According to DD-r2SCAN, a vacancy–P defect pair (V_Si–P_C) in 4H-silicon carbide in P63mc, #186 (h site of C, k site of Si, net magnetization 1 μB in the -2 charge state and 0 μB in the -3 charge state, -3 charge state in a metastable structure) (remark: the same atoms are lower as another defect; such barriers missed their lab check, and real ones can be far lower) has a classical capture barrier from the configuration-coordinate curves (electron capture at charge -2) of 0.03 eV and a Marcus capture barrier (electron capture at charge -2) of 0.03 eV. According to CCSD(T)//ωB97X-D3(BJ), electron-impact cracking of WH2Cl3 gas to WH2Cl2⁺ + Cl + 2e⁻ (remark: not checked against measurements; a structure keeps a stray imaginary mode) has a thermochemical threshold energy at 0 K of 11.71 eV. At the RPBE//rev-vdW-DF2 level, Ru(dmbd)(CO)3 adsorbed on Ru(0001) precovered with 7.5 NH per nm² (1.59 nm² cell, dmbd: 2,3-dimethylbutadiene) (remark: the same calculation in rev-vdW-DF2 missed its lab check on clean surfaces) shows an adsorption energy (negative if bound) of 0.62 eV. According to r2SCAN + Boltzmann transport, (110) surface of CsCl-type IrAl after random deposition of 7.9 F atoms per nm² and annealing (average of 2 samples, 101 Å² surface supercell) (remark: this method missed its lab check on pure metals; a wider cell would probably scatter more) has a diffuseness 1 - p of electron scattering (share of drift momentum lost, 0 if specular) of 0.501, an added resistivity times thickness per surface of a thick film (averaged over current directions) of 21.75 μΩ cm nm, an added resistivity times thickness per surface of a thick film (current along [001]) of 17.32 μΩ cm nm and an added resistivity times thickness per surface of a thick film (current along [1-10]) of 26.02 μΩ cm nm. At the r2SCAN+rVV10 level, the reaction La-O + NH3 → La-NH2 + H-O of one molecule with one La-O bond in LaAlO3 glass (at a representative 2.45 Å La–O bond, with the attacked La coordinated by 6 O, and the leaving O by 1 Al and 3 La at 99°, 112° and 121° to that bond) (remark: this method missed its lab check on reaction energies; a learned potential made the glass; other bonds change too; the search is unsure in glasses with a metal; the attacked bond doesn't fully break) shows a free energy of reaction (each gas at 1 bar, 25 °C) of 2.21 eV, a free energy of reaction (each gas at 1 bar, 400 °C) of 2.85 eV and a free energy of reaction (each gas at 1 bar, 900 °C) of 3.67 eV. According to RPBE//r2SCAN+rVV10, a Si(100)-(2×1) slab with one H per dimer atom, after 5.1 HF molecules per nm² are adsorbed (periodic surface cell, 1.18 nm² in area) (remark: a rebuilt layer, which a real surface needn't reach; r2SCAN+rVV10 missed its lab check on level shifts) has a shift of the vacuum level from the unmodified surface (against the potential deep in the slab) of 0.44 eV. At the a mean-field microkinetic model on r2SCAN+rVV10//rev-vdW-DF2 (worse than guessing on published processes) level, thermal atomic layer deposition of Ir on Ir(111) using Ir(CH2CHCH2)3, HI and H2, pulsed in that order (doses: 10 Pa for 2 s then 100 Pa for 10 s then 100 Pa for 10 s, with 5 s purges) (remark: this model missed its lab check; the precursor already loosens a ligand as it lands; the model has no sink for the precursor's carbon, so any that stays limits growth) shows a lowest temperature of the ALD window (scanned from 50 to 400 °C) of 100 °C. According to PBE0-D3(BJ)/SMD//B3LYP-D4 with 12 explicit outer waters, the aqueous half-reaction [MoOF3(OH)2]²⁻ + H⁺ + e⁻ ⇌ [MoF3(OH)3]²⁻ (remark: the method's mean absolute error on like measurements is 0.19 V; a species may have a lower form) has a standard reduction potential vs SHE of -0.21 V. At the LAK ΔSCF on r2SCAN geometries level, an Al atom (bonded to 3 O at 1.80 to 1.86 Å and 2 Pt at 2.45 to 2.83 Å; 2.2 Å into the amorphous Al2O3 from the electrode's outer plane) in a stack of pair of Pt(111) electrodes separated by amorphous Al2O3 (remark: atoms' shifts narrowly missed their lab check; one small model of the interface; the oxide's binding energies are probably too high) shows a core-level Al 2p binding energy (from the Fermi level, calibrated to one measured line) of 73.63 eV. According to scalar-relativistic r2SCAN, an isolated neutral Cl–Pb atom pair (energetically most favorable electronic state identified) has a highest occupied orbital energy (2.2 Å apart) of -3.84 eV. At the r2SCAN+rVV10 level, atomic Cl adsorbed on amorphous HfO2 with 6.7 F per nm² (coverage 0.84 per nm²) (remark: one small patch, and a learned potential made the glass; the surface is metastable, as it has a lower form) shows a net Bader charge on the adsorbate of -0.70 e, a vacuum level shift on adsorption of 0.76 eV and a magnitude of the adsorbate's Hirshfeld spin moment of 0.00 μB. According to ωB97M-V//ωB97X-D3(BJ), gaseous AlH(PH3) (name: hydrido(phosphine)aluminium) (remark: not checked against measurements) has a vertical ionization energy of 7.42 eV, an adiabatic ionization energy of 7.04 eV, a vertical electron affinity of 0.05 eV, an adiabatic electron affinity of 0.14 eV and an anion vertical detachment energy of 0.29 eV. At the RPBE//r2SCAN+rVV10 level, the reaction HCl(g) → HCl(surface, split or whole) on HCl-adsorbed a-InGaZnO4 (7.7 HCl/nm², initially bare surface) (periodic surface cell, 1.16 nm² in area) (remark: not checked against measurements; a rebuilt layer, which a real surface needn't reach; one patch of a glass that a learned potential made) shows a mean reaction energy (from zero up to this coverage) of -1.13 eV and a mean reaction energy (from 6.0 per nm² up to this coverage) of -0.82 eV. According to r2SCAN on HSE06 geometries, Ge substituting for Ti (Ge_Ti) in anatase titanium dioxide in I41/amd, #141 (charge +1, spin 1/2, about Cs symmetry, nucleus: Ge with 6 O at 1.83 to 1.97 Å, part of the defect, 1.97 Å from the atom with the most spin) (remark: the isotropic part lacks core polarization) has an isotropic ⁷³Ge hyperfine coupling a of 6.87 MHz and an axial ⁷³Ge hyperfine coupling b (A∥ = a + 2b) of 0.27 MHz. According to PBEsol + Boltzmann transport with a constant mean free path, LaCuSi in P63/mmc, #194 (crystal structure from r2SCAN) (remark: not checked against measurements) has a transverse orbital magnetoresistance Δρ/ρ (averaged over three axes, with field times mean free path at 100 T nm) of 2.3 %, a transverse orbital magnetoresistance Δρ/ρ (averaged over three axes, with field times mean free path at 1000 T nm) of 61 %, a longitudinal orbital magnetoresistance Δρ/ρ (averaged over three axes, with field times mean free path at 100 T nm) of 0.35 % and a longitudinal orbital magnetoresistance Δρ/ρ (averaged over three axes, with field times mean free path at 1000 T nm) of 6.1 %. At the r2SCAN with half a core hole level, an O atom (neighbours Ga at 1.85 Å (which has 4 O), In at 2.04 Å (5 O), In at 2.22 Å (5 O); 2.87 Å from the defect) at an O vacancy (charge +2; the missing O was bonded to 3 In; nearest metals In at 2.3 Å, In at 2.5 Å, In at 3.0 Å, In at 3.2 Å and In at 3.5 Å) in a-In–Ga–Zn–O with cation ratio In:Ga:Zn = 10:1:1 (spectral broadening 1 eV, measured ZnO peak used as the energy calibration standard) (remark: such values missed their lab check; a learned potential made the glass) shows an onset of the O K-edge absorption (where the cross-section reaches 0.25 Mb) of 531.15 eV, a centroid of the O K-edge absorption (over 528 to 548 eV) of 538.57 eV, a peak energy of the O K-edge absorption (1st of 2 peaks) of 534.0 eV and a peak energy of the O K-edge absorption (2nd of 2 peaks) of 538.8 eV. At the transition-state theory on optB88-vdW//r2SCAN+rVV10 level, diethylzinc adsorbed on pristine Mo(110) (1.12 nm² of surface per supercell) (remark: not checked against measurements) shows a Arrhenius activation energy of molecular desorption (250 °C) of 1.64 eV, a log10 of the rate constant of molecular desorption in s⁻¹ (150 °C) of -2.4, a log10 of the rate constant of molecular desorption in s⁻¹ (250 °C) of 1.4, a log10 of the rate constant of molecular desorption in s⁻¹ (350 °C) of 3.9 and a log10 of the rate constant of molecular desorption in s⁻¹ (450 °C) of 5.7. According to rev-vdW-DF2, the reaction TiCpCl3* + H* → TiCl3* + CpH* on N/Ti-terminated TiN(100) (remark: this method missed its lab check; the saddle is only one stage's, and another may be higher; a lower minimum lies just before the saddle; DFT didn't follow the whole path) has an activation barrier from the separately adsorbed reactants of 0.05 eV. According to r²SCAN, the Cu vacancy on Al/Cu-terminated D513 Cu2Al3(11-20) (ideal cut) (remark: not checked against measurements; this ideal face wouldn't be stable in equilibrium) has a Vineyard attempt frequency (across [001]) of 30 THz and a magnitude of the saddle's imaginary frequency (across [001]) of 1.8 THz. At the scalar-relativistic MP2 level, an isolated neutral Ar–Pt atom pair (ΔE = E_pair − ΣE_atom, lowest electronic state identified) (remark: not checked against measurements) shows an interaction energy (0.4 Å apart) of 3774.2 eV, an interaction energy (0.45 Å apart) of 2665.2 eV, an interaction energy (0.5 Å apart) of 1927.0 eV, an interaction energy (0.6 Å apart) of 1077.4 eV, an interaction energy (0.7 Å apart) of 636.7 eV and an interaction energy (0.8 Å apart) of 379.3 eV. At the r²SCAN level, Ta-site Ge at the energy barrier top for 1/2[1-11] shear on (110) in Ta (tantalum) in Im-3m, #229 shows a Bader charge of Ge (on the site nearest the fault plane) of -1.11 e, a distance from Ge to its nearest atom (on the site nearest the fault plane) of 2.768 Å, a Bader charge of Ge (far from the fault) of -1.07 e, a distance from Ge to its nearest atom (far from the fault) of 2.868 Å and a relaxation volume (far from the fault) of -2.9 Å³. According to ωB97X-D3(BJ), the gas-phase Ni(CO)3 + Si2H6 → Ni(SiH3)2(CO)3 oxidative addition transition state (on the singlet potential energy surface) has a magnitude of the imaginary frequency of 196 cm-1 and a total Hirshfeld charge on the first reactant's atoms of 0.00 e. At the HSE level, He_i diffusion in ordered Hf0.5Zr0.5O2 in Pc, #7 (an ordered alloy, path: the lowest for long-range travel within one plane, charge 0) (remark: a rival form or path lies close; not checked against measurements) shows a lowest principal value of the saddle's elastic dipole less the ground state's orientation average (positive if it expands the crystal) of -9.5 eV, a middle principal value of the saddle's elastic dipole less the ground state's orientation average (positive if it expands the crystal) of -2.0 eV and a highest principal value of the saddle's elastic dipole less the ground state's orientation average (positive if it expands the crystal) of 3.7 eV. At the ωB97X-D3(BJ) level, the gas-phase conversion of Ga(CH3)3 to Ga(CH3)2Cl via protonolysis by HCl with release of CH4 shows a Ga-Cl distance (new bond in the first product) of 2.17 Å, a Ga-Cl Mayer bond order (new bond in the first product) of 1.04, a Hirshfeld charge on the Ga in the first product of 0.53 e, a H-C distance (new bond in the second product) of 1.10 Å and a H-C Mayer bond order (new bond in the second product) of 1.00. According to r2SCAN+rVV10, an N atom (in C4H13N2OZr; bonded to 2 C and Zr, and to Zr of the surface) of the adsorbed product of the step O-Zr(NMe2)3* + H2O → O-Zr(NMe2)2(OH)* + HNMe2 (earlier: Zr(NMe2)4 binds at O-H and loses NMe2 as HNMe2) on hydroxylated monoclinic ZrO2(-111), with 4.5 bridging OH per nm² (coverage 0.75 per nm²) (remark: the product may have lower forms) has a shortest bond length N-C of 1.46 Å, a longest bond length N-C of 1.47 Å, a bond length N-Zr of 2.19 Å, a bond length N-Zr (to the surface) of 2.43 Å and a height above the adsorbate-free surface's top heavy atom of 0.9 Å. At the ωB97M-V//PBE0-D3(BJ) level, the gas-phase reaction AlMe2(OMe) → AlMe2 + OMe (remark: not checked against measurements) shows a bond dissociation enthalpy at 298 K of 489.5 kJ/mol, a Gibbs energy of reaction at 298 K and 1 bar of 444 kJ/mol, a Gibbs energy of reaction at 500 K and 1 bar of 411 kJ/mol and a Gibbs energy of reaction at 700 K and 1 bar of 378 kJ/mol. According to HISS + transition-state theory with r2SCAN prefactors, interstitial H in amorphous In-Ga oxide (In:Ga = 1:1) (mean over sites) (remark: a learned potential made the glass; not checked against measurements) has a log10 of the lowest-barrier hop's rate per second (charge +1, the proton moves to another O, at 100 °C) of 3.3, a log10 of the lowest-barrier hop's rate per second (charge +1, the proton moves to another O, at 250 °C) of 6.0 and a log10 of the lowest-barrier hop's rate per second (charge +1, the proton moves to another O, at 400 °C) of 7.4. According to r²SCAN, H at an interstitial site in amorphous In-Ga-Zn oxide (In:Ga:Zn = 2:1:2 at. ratio) (charge -1 (hydroxyl), O–In bond lengths 2.12 and 2.17 Å, H to next O 2.47 Å) (remark: a learned potential made the glass; this method's wavenumbers just missed their lab check) has a harmonic O-H stretch wavenumber of 3682 cm-1, a O-H bond length of 0.970 Å and a Bader charge of H of 0.58 e. At the HSE06 on r2SCAN geometries level, an In atom (bonded to 4 O; to 5 O without the defect; 2.61 Å from the defect) at an O vacancy holding one H (charge +1; as H on metal; the missing O was bonded to 2 In and 1 Zn; nearest metals In at 1.9 Å, Zn at 2.3 Å, In at 2.6 Å, Ga at 2.9 Å and Ga at 3.3 Å) in a-In–Ga–Zn–O with cation ratio In:Ga:Zn = 3:2:1 (remark: such values missed their lab check, which had only other elements; a learned potential made the glass; includes a lasting rearrangement of the glass) shows a quadrupole coupling C_Q of ¹¹⁵In of 208 MHz. At the HISS level, N occupying the oxygen site in amorphous 1:3:2 In-Ga-Zn oxide (fourfold O site in the pristine host, with Ga at 1.82 Å and Zn at 1.99, 2.00 and 2.02 Å) (remark: a learned potential made the glass; not checked against measurements, and a related check on crystals missed; a single hole may be bound too weakly; one site in one model) shows an effective correlation energy U of -0.40 eV. According to transition-state theory on optB88-vdW//r2SCAN+rVV10, Mo(CO)6 adsorbed on a full inhibitor layer of acetic acid (bound by AcOH + OH* → C2H3O2* + H2O; 3.4 per nm²) on amorphous SiO2 with 4.1 OH per nm² (1.45 nm² cell, gas at 10 Pa) (remark: not checked against measurements; one patch of a glass that a learned potential made; the slab has a lower form; with estimated vibrations) has a log10 of the equilibrium fractional coverage by the intact molecule, ignoring reactions (250 °C) of -5.2. According to GGA-PBEsol, Heusler YAg2In (crystal structure from r2SCAN) has a ballistic conductance per area (across the (001) plane) of 0.467 ×10¹⁵ S/m², a ballistic conductance per area (across the (110) plane) of 0.467 ×10¹⁵ S/m² and a ballistic conductance per area (across the (111) plane) of 0.497 ×10¹⁵ S/m².